Ba2CuIrO6 [I4/m]; DFT-r2SCAN; magnitude of m_s(Cu) with SOC: 0.62 Bohr magnetons; magnitude of m_s(Ir) with SOC: 1.02 Bohr magnetons; magnitude of m_s(O) with SOC: 0.18 Bohr magnetons
RaSr2CoO5 [I4/mcm]; r2SCAN+U; magnitude of m_s(Co) with SOC: 2.93 Bohr magnetons
NiPt4Cu4 [I4/mmm]; DFT-r2SCAN; magnitude of m_s(Ni) with SOC: 0.54 Bohr magnetons
SrCoSbO5 [C2/c]; r2SCAN+U; magnitude of m_s(Co) with SOC: 2.85 Bohr magnetons
V2CrPtN [P4/mmm]; DFT-r2SCAN; magnitude of m_s(V) with SOC: 0.96 Bohr magnetons; magnitude of m_s(Cr) with SOC: 2.13 Bohr magnetons
PuH2Br6 [C2/c]; r2SCAN+rVV10; magnitude of m_s(Pu) with SOC: 3.79 Bohr magnetons
MnPt9Al2 [P4/mmm]; DFT-r2SCAN; magnitude of m_s(Mn) with SOC: 4.06 Bohr magnetons; total spin magnetic moment with spin-orbit coupling: 4.47 μB per formula unit
Ac2Mn2As2O3 [I4/mmm]; DFT-r2SCAN; magnitude of m_s(Mn) with SOC: 3.64 Bohr magnetons; magnitude of m_s(As) with SOC: 0.15 Bohr magnetons; total spin magnetic moment with spin-orbit coupling: 8.00 μB per formula unit
Ba2CoPtO6 [P-3m1]; r2SCAN+U; magnitude of m_s(Co) with SOC: 1.05 Bohr magnetons
Ni4Pd3Pt2 [C2/m]; DFT-r2SCAN; magnitude of m_s(Ni) with SOC: 1.04 Bohr magnetons; magnitude of m_s(Pd) with SOC: 0.31 Bohr magnetons; magnitude of m_s(Pt) with SOC: 0.40 Bohr magnetons; total spin magnetic moment with spin-orbit coupling: 5.50 μB per formula unit
RbNpIrO6 [Imma]; DFT-r2SCAN; magnitude of m_s(Np) with SOC: 0.94 Bohr magnetons; magnitude of m_s(Ir) with SOC: 0.01 Bohr magnetons
Sr2AuNpS5 [Cmc21]; DFT-r2SCAN; magnitude of m_s(Np) with SOC: 2.64 Bohr magnetons
NbPo2 [R3m]; r2SCAN+rVV10; magnitude of m_s(Nb) with SOC: 0.68 Bohr magnetons; total spin magnetic moment with spin-orbit coupling: 0.89 μB per formula unit
Hf3MnAl3Si2 [P-62m]; DFT-r2SCAN; magnitude of m_s(Mn) with SOC: 1.91 Bohr magnetons
Cs3Cd2PuBr9 [P-3m1]; r2SCAN+U; magnitude of m_s(Pu) with SOC: 4.97 Bohr magnetons
Li2AgPuBr8 [P-1]; r2SCAN+rVV10; magnitude of m_s(Ag) with SOC: 0.19 Bohr magnetons; magnitude of m_s(Pu) with SOC: 3.82 Bohr magnetons